| Compound | Symmetry | Method | Onset of direct absorption at 1 per μm [eV] | Calculated onset above band gap [eV] | Onset of direct absorption at 10 per μm [eV] | Direct absorption at 589 nm [per μm] | Efficiency of an ideal solar cell 0.5 μm thick by direct absorption [%] |
|---|---|---|---|---|---|---|---|
| F6Na2PbSn | R3, rhombohedral | r2SCAN shifted to the HSE06 gap + SOC | 4.59 | 0.00 | 4.77 | 0.00 | 0.0 |
| NbO5U | P2221, orthorhombic | r2SCAN+U shifted to the HSE06 gap | 3.68 | 0.56 | 4.56 | 0.00 | 0.6 |
| TlBiCu2Cl6 | R-3 | r2SCAN+rVV10 shifted to the HSE06 gap | 3.43 | 0.10 | 3.55 | 0.00 | 1.5 |
| CsF6Sn2Tl | Amm2, orthorhombic | r2SCAN+rVV10 shifted to the HSE06 gap | 4.18 | 0.56 | 4.45 | 0.00 | 0.0 |